First-principles data

rSCAN gives AlGeKO4 (P31c, No. 159) an effective mass of electrons of 0.47 m₀. PW91 gives BaO6Sc2Zr (P4/mmm, No. 123) an effective mass of electrons of 0.75 m₀. DFT-PBEsol gives B2CS (R3m, No. 160) an effective mass of electrons of 0.35 m₀. DFT-PBEsol gives a nanosheet of PtS2Se2Zr (+3% uniaxial strain along a shortest lattice vector) an effective mass of electrons of 0.43 m₀. DFT (LDA) gives CrGaS2I2 (Pmm2) (remark: doubtful: the gap is so narrow that the bands may be inverted) an effective mass of electrons of 0.56 m₀. DFT-PBE gives Cl2Cr (Pnn2, No. 34) an effective mass of electrons of 2.38 m₀. DFT (LDA) predicts that a nanosheet of GaTe (+2% biaxial strain in its plane) has an effective mass of electrons of 0.11 m₀. r²SCAN+D3(BJ) gives Mo4S3Se5 (Cm, No. 8) (+1% uniaxial strain along [010], other dimensions held) (remark: doubtful) an effective mass of electrons of 0.88 m₀. DFT-PBE predicts that O2PdZn (Pmna, No. 53) (+2% biaxial strain in the (010) plane) has an effective mass of electrons of 0.48 m₀. WC predicts that AlN3ScY (P3m1, No. 156) has an effective mass of electrons of 0.28 m₀. DFT (LDA) gives B3NP2 (Imm2, No. 44) (+3% biaxial strain in the (100) plane, other dimensions held) (remark: doubtful) an effective mass of electrons of 0.37 m₀. revPBE+D3(BJ) predicts that GeO4Si (P2_1, No. 4) has an effective mass of electrons of 0.65 m₀.